We ran MACE-MPA-0 (machine-learned potential) on neutral Cu(Al) in 2H-CuAlO2 (vs. pure elements, 32 atoms/cell) and found that its defect formation energy is 6.42 eV.
When neutral V(Te) (site 2 of 2) in Te1 Zn1 (P63mc, #186) (supercell size: 32 atoms, chemical potential limit: Te-rich) is calculated with DFT (PBE) (remark: doubtful: it includes the strain energy of another functional's geometry), the defect formation energy is 2.59 eV.
We ran DFT (PBEsol) on neutral Al(Rh) in Al3 Rh1 (Pm-3m, #221) (supercell size: 32 atoms, chemical potential limit: Rh-rich) and found that its defect formation energy is 2.92 eV.
We ran rev-vdW-DF2 on a neutral Te vacancy in WMoS3Te (P3m1) (24-atom cell, from the pure elements) and found that its defect formation energy is 1.49 eV.
When neutral V(Te) in B1 MgTe (supercell size: 54 atoms, chemical potential limit: Te-rich) is calculated with PET-MAD-S 1.6 (machine-learned potential), the defect formation energy is 2.43 eV.
We ran r²SCAN+rVV10 on neutral V(Al) in Al1 N2 Sc1 (Pna21, #33) (vs. pure elements, 32 atoms/cell) (remark: doubtful: it includes the strain energy of another functional's geometry) and found that its defect formation energy is 9.64 eV.
We ran DFT (PBE) on neutral Cu(Al) in Al3 Cu1 Hf2 (R-3m, #166) (vs. pure elements, 24 atoms/cell) and found that its defect formation energy is 0.63 eV.
When neutral Sn(Se) (next to 1 Pt and 2 Sn) in a sheet of Pt1 S4 Se4 Sn2 Zr1 (vs. pure elements, 36 atoms/cell) is calculated with PET-OMAD-S+D3(BJ) (machine-learned potential), the defect formation energy is 1.08 eV.
We ran DFT (PBE) on neutral V(Ga) in rhombohedral LaGaO3 (vs. pure elements, 30 atoms/cell) (remark: doubtful: it includes the strain energy of another functional's geometry) and found that its defect formation energy is 8.16 eV.
We ran SevenNet-l3i5+D3(BJ) (machine-learned potential) on neutral Ga(In) (4-fold site) in Al1 Ga1 In2 O6 (P1, #1) (vs. pure elements, 30 atoms/cell) and found that its defect formation energy is -1.25 eV.
We ran DFT (PBEsol) on a neutral Ge-on-N antisite (next to 3 Ge and 1 Sn) in SnGe5N8 (F-43m) (28-atom cell, from the pure elements) (remark: doubtful: it includes the strain energy of another functional's geometry) and found that its defect formation energy is 6.29 eV.
We ran r2SCAN meta-GGA on neutral V(In) (site 2 of 2) in Al1 In2 O6 Sc1 (R3, #146) (vs. pure elements, 40 atoms/cell) (remark: doubtful: it includes the strain energy of another functional's geometry) and found that its defect formation energy is 8.79 eV.
When a neutral Mg vacancy (site 2 of 2) in Mg2GeSiN4 (Pc) (32-atom cell, from the pure elements) is calculated with MACE-MPA-0 (machine-learned potential), the defect formation energy is 5.85 eV.
We ran DFT (PBEsol) on a neutral Zn vacancy (12-fold site) in NaZn13 (Fm-3c) (28-atom cell, Zn-rich) and found that its defect formation energy is 0.33 eV.
When neutral Cd(Se) in Cd3 Se1 Te2 (P3m1, #156) (vs. pure elements, 24 atoms/cell) is calculated with PBE+D3 (remark: doubtful: it includes the strain energy of another functional's geometry), the defect formation energy is 3.27 eV.
We ran PBE+D3(BJ) on neutral Ti(i) in S6 Sn1 Ta1 Ti1 (P3m1, #156) (vs. pure elements, 36 atoms/cell) and found that its defect formation energy is -1.91 eV.